## tetragonal SnAs2Se2Te2 (space group I-4m2)
DFT-HSE06 results
calculated electronic band gap: 0.00 eV

## rhombohedral Hf6GaN (space group R-3)
HSEsol results
calculated electronic band gap: 0.00 eV